Relaxed structures from a DFT study of Si at the coincidence interface of Cu(111) with Al-terminated α-Al2O3(0001)

They can include metastable forms and reference structures, such as a clean host or a free molecule. Learned potentials proposed many of the starting structures, and made any amorphous part.

A periodic cell (Al32Cu94O48Si), relaxed in r2SCAN with the first 29 atoms held:
175
Lattice="8.8491 2.1896 0 -6.3208 6.5688 0 0 0 25.072" pbc="T T T"
O 0.329 1.472 20.946
O -5.209 5.547 20.946
O 1.09 8.306 20.946
O -2.054 2.278 20.986
O 4.766 2.576 20.965
O 2.378 3.343 20.965
O -0.176 3.919 20.971
O -2.837 4.761 20.971
O 4.236 5.027 20.965
O 1.584 5.838 20.986
O -0.777 6.645 20.971
O -3.319 7.209 20.986
Al 1.89 1.812 21.514
Al 6.335 2.918 21.514
Al -1.263 5.108 21.515
Al 3.155 6.215 21.514
Cu -2.489 2.88 23.58
Cu 0.013 2.957 23.582
Cu -3.765 5.079 23.582
Cu 1.279 5.161 23.58
Cu -2.58 7.284 23.58
Cu -0.038 7.289 23.582
Cu 2.517 2.939 23.73
Cu 5.046 2.898 23.73
Cu 3.817 5.109 23.73
Cu 1.235 0.764 23.788
Cu 7.571 2.875 23.788
Cu 2.574 7.307 23.788
Cu -1.263 5.108 23.91
Cu -1.232 2.193 0.647
Cu -3.759 6.522 0.641
Cu 1.255 6.544 0.648
Cu 6.33 2.143 0.686
Cu 1.266 2.187 0.69
Cu 3.795 2.16 0.657
Cu -2.54 4.319 0.685
Cu 5.087 4.348 0.659
Cu 0.063 4.351 0.68
Cu 2.55 4.373 0.661
Cu -1.261 6.59 0.692
Cu 3.833 6.553 0.685
Cu 2.545 8.738 0.728
Cu 0.03 1.423 2.743
Cu 2.555 1.409 2.712
Cu 5.08 1.427 2.746
Cu -1.229 3.611 2.722
Cu 1.307 3.61 2.742
Cu 3.825 3.606 2.717
Cu 6.36 3.605 2.716
Cu -5.02 5.792 2.738
Cu -2.497 5.79 2.72
Cu 0.026 5.796 2.725
Cu 2.557 5.803 2.717
Cu 5.082 5.784 2.742
Cu 1.29 7.982 2.739
Cu 1.312 0.666 4.792
Cu -2.479 2.856 4.788
Cu 0.041 2.86 4.79
Cu 2.576 2.856 4.786
Cu 5.101 2.86 4.794
Cu 7.63 2.861 4.8
Cu -3.746 5.047 4.791
Cu -1.222 5.048 4.791
Cu 3.837 5.043 4.791
Cu 1.31 5.053 4.791
Cu -2.49 7.233 4.787
Cu 0.046 7.236 4.791
Cu 2.572 7.235 4.795
Cu 1.317 2.107 6.84
Cu 3.833 2.106 6.848
Cu 0.053 4.294 6.844
Cu 2.592 4.306 6.85
Cu -1.205 6.491 6.843
Cu 3.85 6.485 6.85
Cu -1.211 2.107 6.877
Cu 6.378 2.109 6.853
Cu -2.471 4.3 6.851
Cu 5.123 4.287 6.856
Cu -3.736 6.479 6.871
Cu 1.322 6.486 6.872
Cu 2.588 8.67 6.851
Cu 0.073 1.337 8.902
Cu 2.577 1.352 8.932
Cu 5.087 1.381 8.879
Cu 3.866 3.548 8.903
Cu -1.208 3.551 8.931
Cu 1.36 3.585 8.875
Cu -4.994 5.727 8.934
Cu -2.413 5.745 8.922
Cu 0.072 5.707 8.906
Cu 5.137 5.714 8.881
Cu 2.601 5.76 8.948
Cu 1.329 7.94 8.915
Cu 6.409 3.529 8.979
Cu 0.191 2.814 10.846
Cu -0.022 7.208 10.806
Cu -3.655 4.902 10.873
Cu 3.899 5.011 10.941
Si 1.384 0.562 10.969
Cu 2.605 2.801 10.977
Cu 5.13 2.779 11.02
Cu -2.45 2.781 11.061
Cu 7.753 2.817 11.143
Cu -1.137 4.944 11.086
Cu 1.373 5.027 11.091
Cu -2.461 7.179 11.072
Cu 2.604 7.24 11.082
Cu -3.849 6.124 12.819
Cu 0.884 6.817 12.836
Cu -0.839 2.51 12.859
Cu 3.799 3.64 12.864
Al 4.458 1.111 13.641
Al 1.254 4.362 13.646
Al 5.658 5.502 13.631
Al 8.812 2.201 13.678
O 3.365 2.27 14.344
O 0.746 2.857 14.313
O 5.189 3.987 14.349
O -4.247 4.502 14.297
O 2.803 4.708 14.349
O 0.201 5.555 14.345
O -2.394 6.177 14.335
O -0.313 8.001 14.314
O -1.082 1.188 14.376
O -1.645 3.629 14.364
O -4.806 6.921 14.367
O 2.048 7.261 14.39
Al 1.884 1.847 15.294
Al 6.3 2.92 15.299
Al -1.275 5.124 15.289
Al 3.173 6.202 15.298
Al -0.647 2.566 15.636
Al 3.785 3.655 15.631
Al -3.798 5.849 15.62
Al 0.629 6.937 15.631
O 2.871 0.813 16.542
O 0.513 1.496 16.547
O 7.294 1.903 16.548
O 4.935 2.582 16.543
O 2.281 3.195 16.541
O -0.288 4.098 16.544
O -2.648 4.779 16.541
O 4.143 5.188 16.543
O 1.784 5.867 16.55
O -0.878 6.478 16.54
O 3.555 7.569 16.545
O 6.703 4.284 16.553
Al -0.004 0.004 17.455
Al 4.417 1.098 17.462
Al -3.163 3.292 17.464
Al 1.259 4.386 17.464
Al 1.892 1.829 17.905
Al 6.317 2.923 17.908
Al -1.267 5.113 17.905
Al 3.157 6.206 17.907
O -0.978 1.041 18.759
O 3.446 2.133 18.765
O 0.85 3.021 18.759
O -1.779 3.616 18.766
O 5.276 4.114 18.768
O -4.136 4.323 18.76
O 2.647 4.707 18.767
O 0.286 5.417 18.767
O -2.308 6.304 18.765
O -4.934 6.897 18.757
O 2.114 7.396 18.758
O -0.515 7.99 18.759
Al -0.636 2.556 19.801
Al 3.792 3.65 19.811
Al -3.791 5.842 19.801
Al 0.633 6.932 19.801
Al 0 0 20.024
Al 4.431 1.1 20.039
Al 1.266 4.37 20.039
Al 5.681 5.477 20.04

A periodic cell (Al32Cu94O48Si), relaxed in r2SCAN with the first 29 atoms held:
175
Lattice="8.8491 2.1896 0 -6.3208 6.5688 0 0 0 25.072" pbc="T T T"
O 0.329 1.472 20.946
O -5.209 5.547 20.946
O 1.09 8.306 20.946
O -2.054 2.278 20.986
O 4.766 2.576 20.965
O 2.378 3.343 20.965
O -0.176 3.919 20.971
O -2.837 4.761 20.971
O 4.236 5.027 20.965
O 1.584 5.838 20.986
O -0.777 6.645 20.971
O -3.319 7.209 20.986
Al 1.89 1.812 21.514
Al 6.335 2.918 21.514
Al -1.263 5.108 21.515
Al 3.155 6.215 21.514
Cu -2.489 2.88 23.58
Cu 0.013 2.957 23.582
Cu -3.765 5.079 23.582
Cu 1.279 5.161 23.58
Cu -2.58 7.284 23.58
Cu -0.038 7.289 23.582
Cu 2.517 2.939 23.73
Cu 5.046 2.898 23.73
Cu 3.817 5.109 23.73
Cu 1.235 0.764 23.788
Cu 7.571 2.875 23.788
Cu 2.574 7.307 23.788
Cu -1.263 5.108 23.91
Cu -1.251 2.212 0.642
Cu -3.776 6.543 0.642
Cu 1.237 6.564 0.643
Cu 1.248 2.204 0.686
Cu 3.776 2.182 0.659
Cu 6.315 2.163 0.685
Cu -2.559 4.339 0.679
Cu 0.049 4.369 0.679
Cu 2.533 4.393 0.66
Cu 5.071 4.365 0.659
Cu -1.281 6.612 0.679
Cu 3.816 6.573 0.686
Cu 2.529 8.756 0.727
Cu 2.52 1.447 2.714
Cu -0.005 1.459 2.738
Cu 5.048 1.463 2.738
Cu -1.262 3.646 2.71
Cu 1.276 3.644 2.738
Cu 3.792 3.643 2.722
Cu 6.328 3.639 2.713
Cu -5.051 5.832 2.737
Cu -2.528 5.827 2.71
Cu -0.007 5.833 2.711
Cu 2.526 5.841 2.714
Cu 5.05 5.821 2.737
Cu 1.259 8.017 2.737
Cu 1.256 0.724 4.796
Cu -2.526 2.904 4.775
Cu -0.008 2.91 4.778
Cu 2.525 2.913 4.793
Cu 5.053 2.911 4.793
Cu 7.583 2.906 4.797
Cu -3.794 5.106 4.779
Cu -1.267 5.101 4.769
Cu 1.265 5.109 4.776
Cu 3.791 5.101 4.793
Cu -2.54 7.29 4.775
Cu 0 7.287 4.779
Cu 2.529 7.293 4.797
Cu -2.539 4.369 6.812
Cu -0.004 4.361 6.811
Cu -1.266 6.561 6.812
Cu -1.274 2.165 6.857
Cu 1.248 2.179 6.851
Cu 3.769 2.175 6.852
Cu 6.319 2.168 6.852
Cu 2.531 4.384 6.852
Cu 5.062 4.352 6.853
Cu -3.807 6.566 6.858
Cu 1.271 6.559 6.857
Cu 3.793 6.565 6.852
Cu 2.523 8.746 6.877
Cu -0.011 1.439 8.941
Cu 5.018 1.463 8.873
Cu -1.303 3.64 8.851
Cu 3.788 3.635 8.905
Cu 1.291 3.656 8.873
Cu -5.066 5.833 8.942
Cu 0.007 5.794 8.851
Cu 5.053 5.79 8.873
Cu -2.513 5.852 8.852
Cu 1.266 8.015 8.943
Cu 2.493 1.446 8.964
Cu 6.331 3.612 8.965
Cu 2.536 5.851 8.962
Cu 0.028 3.017 10.826
Cu -3.718 5.01 10.831
Cu -0.12 7.255 10.829
Si -1.27 5.093 10.855
Cu 2.498 2.936 10.984
Cu 5.037 2.866 10.984
Cu 3.827 5.103 10.979
Cu 1.215 0.733 11.098
Cu -2.498 2.89 11.094
Cu 7.586 2.859 11.101
Cu 1.253 5.133 11.094
Cu -2.563 7.26 11.091
Cu 2.56 7.312 11.094
Cu 0.861 6.891 12.85
Cu -0.784 2.37 12.851
Cu 3.791 3.645 12.87
Cu -3.872 6.05 12.851
Al 4.442 1.103 13.651
Al 1.266 4.356 13.653
Al 5.672 5.479 13.652
Al 2.53 8.755 13.655
O 0.76 2.844 14.309
O -1.617 3.608 14.337
O -4.234 4.484 14.309
O 0.212 5.549 14.337
O -2.384 6.162 14.337
O -0.317 7.99 14.31
O -1.06 1.153 14.396
O 3.369 2.268 14.357
O 5.199 3.967 14.357
O 2.812 4.703 14.357
O -4.788 6.907 14.395
O 2.059 7.258 14.394
Al 1.892 1.839 15.304
Al 6.31 2.904 15.304
Al -1.263 5.106 15.278
Al 3.178 6.198 15.304
Al -0.638 2.553 15.632
Al 3.793 3.647 15.638
Al -3.788 5.843 15.632
Al 0.636 6.925 15.631
O 4.943 2.573 16.548
O 2.288 3.189 16.548
O -0.281 4.088 16.538
O -2.638 4.765 16.538
O 4.149 5.18 16.547
O -0.872 6.468 16.538
O 2.879 0.807 16.552
O 0.52 1.492 16.555
O 7.297 1.89 16.554
O 6.71 4.276 16.552
O 1.79 5.859 16.552
O 3.563 7.56 16.554
Al -3.157 3.284 17.465
Al 1.263 4.379 17.465
Al -1.896 7.659 17.465
Al 2.529 8.756 17.456
Al 1.897 1.824 17.91
Al 6.321 2.917 17.91
Al -1.263 5.108 17.9
Al 3.162 6.202 17.91
O -0.975 1.038 18.76
O 3.451 2.13 18.769
O 0.853 3.018 18.761
O -1.775 3.612 18.765
O 5.28 4.11 18.769
O -4.131 4.32 18.761
O 2.65 4.704 18.769
O 0.288 5.413 18.765
O -2.303 6.299 18.765
O -4.932 6.893 18.76
O 2.118 7.392 18.76
O -0.512 7.985 18.761
Al -0.634 2.554 19.801
Al 3.793 3.648 19.811
Al -3.79 5.84 19.801
Al 0.634 6.93 19.801
Al 4.432 1.099 20.039
Al 1.266 4.37 20.039
Al 5.682 5.476 20.039
Al -6.32 6.568 20.024

A periodic cell (Al32Cu95O48Si), relaxed in r2SCAN with the first 29 atoms held:
176
Lattice="8.8491 2.1896 0 -6.3208 6.5688 0 0 0 25.072" pbc="T T T"
O 0.329 1.472 20.946
O -5.209 5.547 20.946
O 1.09 8.306 20.946
O -2.054 2.278 20.986
O 4.766 2.576 20.965
O 2.378 3.343 20.965
O -0.176 3.919 20.971
O -2.837 4.761 20.971
O 4.236 5.027 20.965
O 1.584 5.838 20.986
O -0.777 6.645 20.971
O -3.319 7.209 20.986
Al 1.89 1.812 21.514
Al 6.335 2.918 21.514
Al -1.263 5.108 21.515
Al 3.155 6.215 21.514
Cu -2.489 2.88 23.58
Cu 0.013 2.957 23.582
Cu -3.765 5.079 23.582
Cu 1.279 5.161 23.58
Cu -2.58 7.284 23.58
Cu -0.038 7.289 23.582
Cu 2.517 2.939 23.73
Cu 5.046 2.898 23.73
Cu 3.817 5.109 23.73
Cu 1.235 0.764 23.788
Cu 7.571 2.875 23.788
Cu 2.574 7.307 23.788
Cu -1.263 5.108 23.91
Cu -1.306 2.245 0.637
Cu 2.474 4.425 0.645
Cu -3.829 6.573 0.646
Cu 1.18 6.599 0.633
Cu 1.19 2.238 0.675
Cu 3.726 2.215 0.657
Cu 6.263 2.197 0.682
Cu 8.8 2.217 0.72
Cu -2.611 4.373 0.672
Cu -0.005 4.4 0.694
Cu 5.016 4.396 0.655
Cu -1.338 6.641 0.669
Cu 3.764 6.601 0.687
Cu -0.108 1.519 2.723
Cu 2.417 1.506 2.7
Cu 4.944 1.522 2.724
Cu -1.364 3.707 2.709
Cu 1.176 3.703 2.73
Cu 3.684 3.705 2.705
Cu 6.223 3.702 2.699
Cu -5.154 5.889 2.73
Cu -2.629 5.887 2.707
Cu -0.112 5.896 2.707
Cu 2.418 5.9 2.695
Cu 4.948 5.881 2.726
Cu 1.153 8.08 2.724
Cu 1.107 0.809 4.777
Cu -2.681 2.997 4.762
Cu -0.153 2.999 4.767
Cu 2.376 2.996 4.773
Cu 4.896 3.001 4.761
Cu 7.423 3.003 4.77
Cu -3.944 5.19 4.764
Cu -1.418 5.188 4.772
Cu 1.109 5.195 4.761
Cu 3.632 5.189 4.765
Cu -2.688 7.375 4.764
Cu -0.158 7.375 4.769
Cu 2.368 7.379 4.767
Cu -1.47 2.3 6.825
Cu 1.062 2.29 6.833
Cu 3.576 2.286 6.826
Cu 6.102 2.292 6.816
Cu 8.621 2.298 6.815
Cu -2.741 4.489 6.811
Cu -0.199 4.479 6.817
Cu 2.327 4.492 6.816
Cu 4.853 4.472 6.812
Cu -4.001 6.677 6.832
Cu -1.467 6.668 6.822
Cu 1.054 6.672 6.837
Cu 3.585 6.683 6.806
Cu 4.807 5.93 8.832
Cu -5.36 6.003 8.842
Cu -0.25 1.587 8.875
Cu 4.776 1.57 8.862
Cu -1.553 3.799 8.855
Cu 1.054 3.793 8.859
Cu 3.531 3.765 8.858
Cu 6.091 3.788 8.884
Cu -0.25 5.934 8.892
Cu -2.777 5.988 8.872
Cu 2.287 5.995 8.882
Cu 0.973 8.156 8.886
Cu 2.262 1.584 8.954
Cu -4.185 5.217 10.716
Cu 4.807 3.023 10.824
Cu -0.263 3.169 10.764
Cu 3.502 5.264 10.886
Cu -0.395 7.427 10.903
Cu 7.284 3.033 10.958
Cu 2.245 3.119 11.049
Cu -1.588 5.255 10.973
Cu 0.998 5.269 10.999
Cu 2.214 7.486 10.977
Cu 0.892 0.897 11.099
Cu 3.453 0.869 11.123
Cu -2.844 3.078 11.168
Cu -0.971 2.305 12.738
Cu -3.256 5.562 12.723
Cu 3.91 3.895 12.762
Cu 0.79 6.862 12.811
Si 2.003 1.742 12.961
Al 1.372 4.482 13.461
Al -1.712 7.505 13.461
Al 2.455 8.713 13.486
Al -3.103 3.249 13.702
O 1.034 2.796 14.005
O 1.549 0.46 14.124
O 3.326 2.079 14.077
O -0.295 7.954 14.341
O -1.012 1.142 14.408
O -1.526 3.549 14.416
O 5.204 3.925 14.403
O -4.156 4.476 14.378
O 2.865 4.682 14.382
O 0.281 5.496 14.372
O -2.309 6.131 14.404
O 2.1 7.251 14.36
Al 6.33 2.856 15.304
Al -1.175 5.065 15.315
Al 3.205 6.217 15.295
Al 1.93 1.807 15.411
Al -3.691 5.771 15.644
Al 0.675 6.905 15.623
Al -0.7 2.5 15.694
Al 3.848 3.716 15.675
O 2.904 0.773 16.518
O 0.542 1.484 16.52
O 4.926 2.537 16.515
O 2.333 3.175 16.511
O -0.213 4.027 16.533
O 3.599 7.599 16.51
O 7.313 1.875 16.557
O 6.69 4.237 16.588
O -2.572 4.73 16.579
O 4.178 5.21 16.579
O 1.834 5.859 16.557
O -0.823 6.433 16.563
Al -3.137 3.276 17.514
Al 1.296 4.378 17.474
Al -1.865 7.633 17.469
Al 2.543 8.738 17.463
Al 6.332 2.904 17.931
Al -1.242 5.098 17.934
Al 3.18 6.197 17.924
Al 1.916 1.815 17.972
O -0.953 1.035 18.748
O -4.92 6.881 18.749
O 3.472 2.124 18.756
O 0.866 3.012 18.754
O -1.758 3.6 18.776
O 5.286 4.101 18.775
O -4.118 4.322 18.766
O 2.665 4.689 18.759
O 0.311 5.404 18.765
O -2.297 6.296 18.762
O 2.132 7.388 18.753
O -0.501 7.975 18.758
Al -0.631 2.55 19.826
Al 3.8 3.647 19.834
Al -3.783 5.837 19.826
Al 0.641 6.926 19.821
Al -6.319 6.566 20.039
Al 4.437 1.097 20.055
Al 1.27 4.369 20.056
Al 5.684 5.474 20.065

A slab (Al32Cu94O48Si), relaxed in r2SCAN with the first 29 atoms held:
175
Lattice="8.8491 2.1896 0 -6.3208 6.5688 0 0 0 36.88" pbc="T T F"
O 0.33 1.472 13.375
O -2.054 2.278 13.415
O 4.767 2.576 13.393
O 2.378 3.343 13.393
O -0.175 3.919 13.4
O -2.837 4.761 13.4
O 4.237 5.027 13.393
O -5.208 5.547 13.375
O 1.584 5.838 13.415
O -0.777 6.645 13.4
O -3.318 7.209 13.415
O 1.09 8.306 13.375
Al 1.89 1.812 13.943
Al 6.336 2.918 13.943
Al -1.263 5.108 13.944
Al 3.155 6.215 13.943
Cu -2.489 2.88 16.008
Cu 0.013 2.957 16.011
Cu -3.764 5.079 16.011
Cu 1.28 5.161 16.008
Cu -2.579 7.284 16.008
Cu -0.038 7.289 16.011
Cu 1.235 0.764 16.216
Cu 2.517 2.939 16.158
Cu 5.047 2.898 16.158
Cu 7.571 2.875 16.216
Cu 3.818 5.109 16.158
Cu 2.575 7.307 16.216
Cu -1.263 5.108 16.338
Al -3.159 3.283 6.499
Al 1.266 4.379 6.499
Al -6.319 6.568 6.5
Al -1.895 7.663 6.499
O -1.109 1.205 6.764
O 3.316 2.3 6.765
O 0.777 2.816 6.765
O -1.56 3.643 6.766
O 5.201 3.909 6.765
O -4.268 4.489 6.765
O 2.865 4.737 6.765
O 0.155 5.583 6.766
O -2.383 6.099 6.766
O -4.72 6.927 6.764
O 2.041 7.193 6.764
O -0.297 8.021 6.765
Al 1.898 1.824 7.716
Al 6.322 2.919 7.716
Al -1.263 5.108 7.718
Al 3.162 6.203 7.716
Al -0.631 2.554 7.953
Al 3.794 3.649 7.953
Al -3.791 5.838 7.953
Al 0.633 6.933 7.953
O 2.886 0.793 8.973
O 0.511 1.485 8.97
O 7.309 1.888 8.97
O 4.935 2.58 8.974
O 2.298 3.195 8.974
O -0.277 4.077 8.975
O 6.721 4.29 8.973
O -2.649 4.77 8.975
O 4.149 5.171 8.973
O 1.775 5.863 8.973
O -0.863 6.478 8.975
O 3.562 7.573 8.97
Al -3.159 3.284 9.878
Al 1.265 4.378 9.878
Al -6.319 6.568 9.872
Al -1.894 7.663 9.878
Al 1.899 1.825 10.302
Al 6.321 2.919 10.302
Al -1.263 5.108 10.304
Al 3.162 6.201 10.302
O -0.982 1.035 11.193
O 3.445 2.126 11.203
O 0.86 3.013 11.195
O -1.775 3.619 11.204
O 5.287 4.108 11.203
O -4.139 4.317 11.195
O 2.65 4.712 11.203
O 0.284 5.409 11.204
O -2.297 6.297 11.204
O -4.931 6.902 11.193
O 2.124 7.388 11.193
O -0.51 7.995 11.195
Al -0.633 2.554 12.204
Al 3.794 3.649 12.213
Al -3.79 5.84 12.204
Al 0.634 6.931 12.204
Al -6.319 6.568 12.437
Al 4.432 1.099 12.451
Al 1.266 4.371 12.451
Al 5.683 5.476 12.451
Cu -1.25 2.211 18.144
Cu -3.775 6.539 18.142
Cu 1.236 6.562 18.144
Cu 1.248 2.202 18.186
Cu 3.776 2.178 18.159
Cu 6.316 2.161 18.186
Cu -2.558 4.337 18.183
Cu 0.048 4.366 18.184
Cu 2.532 4.394 18.16
Cu 5.072 4.362 18.16
Cu -1.279 6.608 18.185
Cu 3.816 6.57 18.187
Cu 2.529 8.754 18.234
Cu 2.521 1.438 20.218
Cu -0.003 1.455 20.247
Cu 5.046 1.458 20.243
Cu -1.263 3.642 20.221
Cu 1.276 3.64 20.243
Cu 3.791 3.637 20.221
Cu 6.331 3.636 20.218
Cu -5.051 5.825 20.246
Cu -2.528 5.822 20.222
Cu -0.006 5.827 20.223
Cu 2.523 5.836 20.219
Cu 5.051 5.814 20.242
Cu 1.258 8.012 20.245
Cu 1.257 0.715 22.307
Cu -2.528 2.901 22.295
Cu -0.004 2.912 22.292
Cu 2.527 2.901 22.293
Cu 5.053 2.909 22.294
Cu 7.582 2.903 22.307
Cu -3.792 5.09 22.292
Cu -1.269 5.093 22.292
Cu 1.258 5.101 22.295
Cu 3.782 5.093 22.293
Cu -2.539 7.279 22.295
Cu -0.011 7.281 22.291
Cu 2.524 7.286 22.307
Cu -1.261 2.172 24.366
Cu 1.25 2.175 24.358
Cu 3.784 2.168 24.354
Cu 6.311 2.165 24.357
Cu -2.533 4.359 24.36
Cu -0.01 4.366 24.36
Cu 2.518 4.362 24.356
Cu 5.049 4.363 24.355
Cu -3.807 6.539 24.366
Cu -1.278 6.545 24.36
Cu 1.249 6.561 24.367
Cu 3.789 6.553 24.358
Cu 2.52 8.74 24.388
Cu 2.509 1.429 26.4
Cu 5.048 1.424 26.416
Cu -1.267 3.621 26.424
Cu 1.244 3.626 26.418
Cu 3.781 3.623 26.404
Cu 6.317 3.618 26.401
Cu -2.546 5.807 26.422
Cu -0.012 5.822 26.424
Cu 2.517 5.824 26.402
Cu 5.052 5.821 26.418
Cu -0.002 1.431 26.458
Cu -5.076 5.808 26.456
Cu 1.252 8.013 26.457
Cu 5.035 2.843 28.439
Cu 2.482 2.917 28.438
Cu 3.827 5.093 28.442
Cu 1.249 0.694 28.533
Cu -2.509 2.916 28.458
Cu -0.025 2.883 28.513
Cu 7.578 2.89 28.535
Cu -3.804 5.095 28.512
Cu -1.276 5.079 28.468
Cu 1.216 5.093 28.461
Cu -2.534 7.228 28.458
Cu 0.002 7.261 28.511
Cu 2.513 7.274 28.532
Cu 2.675 1.577 30.372
Si 3.772 3.618 30.413
Cu 6.087 3.691 30.374
Cu 2.57 5.599 30.374

A slab (Al32Cu94O48Si), relaxed in r2SCAN with the first 29 atoms held:
175
Lattice="8.8491 2.1896 0 -6.3208 6.5688 0 0 0 36.88" pbc="T T F"
O 0.33 1.472 13.375
O -2.054 2.278 13.415
O 4.767 2.576 13.393
O 2.378 3.343 13.393
O -0.175 3.919 13.4
O -2.837 4.761 13.4
O 4.237 5.027 13.393
O -5.208 5.547 13.375
O 1.584 5.838 13.415
O -0.777 6.645 13.4
O -3.318 7.209 13.415
O 1.09 8.306 13.375
Al 1.89 1.812 13.943
Al 6.336 2.918 13.943
Al -1.263 5.108 13.944
Al 3.155 6.215 13.943
Cu -2.489 2.88 16.008
Cu 0.013 2.957 16.011
Cu -3.764 5.079 16.011
Cu 1.28 5.161 16.008
Cu -2.579 7.284 16.008
Cu -0.038 7.289 16.011
Cu 1.235 0.764 16.216
Cu 2.517 2.939 16.158
Cu 5.047 2.898 16.158
Cu 7.571 2.875 16.216
Cu 3.818 5.109 16.158
Cu 2.575 7.307 16.216
Cu -1.263 5.108 16.338
Al -3.159 3.283 6.5
Al 1.266 4.379 6.5
Al -6.319 6.568 6.5
Al -1.895 7.663 6.5
O -1.109 1.205 6.765
O 3.316 2.299 6.766
O 0.777 2.815 6.766
O -1.56 3.643 6.767
O 5.201 3.91 6.766
O -4.268 4.489 6.766
O 2.864 4.737 6.766
O 0.155 5.583 6.767
O -2.383 6.099 6.767
O -4.72 6.927 6.765
O 2.041 7.194 6.765
O -0.297 8.021 6.766
Al 1.898 1.824 7.717
Al 6.322 2.919 7.717
Al -1.263 5.108 7.719
Al 3.162 6.203 7.717
Al -0.631 2.554 7.954
Al 3.794 3.649 7.954
Al -3.791 5.838 7.954
Al 0.633 6.933 7.954
O 2.886 0.793 8.973
O 0.511 1.485 8.971
O 7.309 1.888 8.971
O 4.935 2.58 8.974
O 2.298 3.195 8.974
O -0.276 4.077 8.975
O 6.721 4.29 8.973
O -2.649 4.77 8.975
O 4.149 5.171 8.974
O 1.775 5.863 8.973
O -0.863 6.478 8.975
O 3.561 7.573 8.971
Al -3.159 3.284 9.878
Al 1.265 4.378 9.878
Al -6.319 6.568 9.872
Al -1.894 7.663 9.878
Al 1.899 1.825 10.303
Al 6.321 2.919 10.303
Al -1.263 5.108 10.305
Al 3.162 6.201 10.303
O -0.982 1.035 11.193
O 3.445 2.126 11.203
O 0.86 3.013 11.195
O -1.775 3.618 11.204
O 5.287 4.108 11.203
O -4.139 4.317 11.195
O 2.65 4.712 11.203
O 0.284 5.409 11.204
O -2.297 6.297 11.204
O -4.931 6.902 11.193
O 2.124 7.388 11.193
O -0.51 7.995 11.195
Al -0.633 2.554 12.204
Al 3.794 3.649 12.213
Al -3.79 5.84 12.204
Al 0.634 6.931 12.204
Al -6.319 6.568 12.437
Al 4.433 1.099 12.451
Al 1.266 4.37 12.451
Al 5.683 5.476 12.451
Cu -1.251 2.211 18.143
Cu -3.777 6.538 18.142
Cu 1.233 6.561 18.143
Cu 1.245 2.201 18.186
Cu 3.775 2.178 18.159
Cu 6.314 2.16 18.185
Cu -2.559 4.336 18.183
Cu 0.046 4.367 18.186
Cu 2.53 4.39 18.16
Cu 5.069 4.362 18.16
Cu -1.283 6.607 18.186
Cu 3.814 6.57 18.185
Cu 2.527 8.753 18.233
Cu 2.518 1.439 20.214
Cu -0.008 1.454 20.248
Cu 5.045 1.458 20.243
Cu -1.264 3.642 20.223
Cu 1.273 3.637 20.242
Cu 3.789 3.637 20.224
Cu 6.326 3.635 20.215
Cu -5.054 5.825 20.247
Cu -2.532 5.82 20.223
Cu -0.011 5.829 20.224
Cu 2.52 5.835 20.215
Cu 5.046 5.815 20.242
Cu 1.256 8.011 20.246
Cu 1.255 0.715 22.307
Cu -2.532 2.901 22.286
Cu -0.008 2.907 22.294
Cu 2.522 2.898 22.294
Cu 5.051 2.907 22.296
Cu 7.575 2.901 22.308
Cu -3.797 5.091 22.295
Cu -1.273 5.093 22.299
Cu 1.255 5.098 22.287
Cu 3.779 5.094 22.295
Cu -2.542 7.279 22.286
Cu -0.012 7.28 22.295
Cu 2.521 7.281 22.307
Cu -1.272 2.169 24.366
Cu 1.247 2.171 24.367
Cu 3.781 2.163 24.352
Cu 6.306 2.161 24.367
Cu -2.543 4.353 24.356
Cu -0.008 4.357 24.355
Cu 2.512 4.358 24.352
Cu 5.046 4.36 24.353
Cu -3.807 6.541 24.367
Cu 3.785 6.547 24.367
Cu -1.281 6.55 24.356
Cu 1.247 6.55 24.366
Cu 2.515 8.736 24.381
Cu -0.015 1.44 26.445
Cu 2.518 1.425 26.412
Cu 5.04 1.435 26.428
Cu -1.274 3.629 26.421
Cu 1.251 3.623 26.428
Cu 3.778 3.623 26.401
Cu 6.31 3.631 26.411
Cu -5.067 5.809 26.446
Cu -2.541 5.806 26.422
Cu -0.022 5.814 26.42
Cu 2.503 5.813 26.413
Cu 5.041 5.812 26.429
Cu 1.244 7.999 26.447
Cu 2.48 2.898 28.436
Cu 5.05 2.858 28.435
Cu 3.801 5.104 28.438
Cu 1.23 0.699 28.491
Cu -0.043 2.897 28.542
Cu 7.578 2.876 28.492
Cu -2.512 2.951 28.513
Cu -3.789 5.1 28.541
Si -1.283 5.08 28.464
Cu 1.177 5.076 28.51
Cu -2.508 7.212 28.517
Cu -0.009 7.242 28.543
Cu 2.518 7.281 28.495
Cu 2.541 1.525 30.343
Cu 6.204 3.607 30.342
Cu 2.568 5.72 30.343
Cu 3.776 3.615 30.369
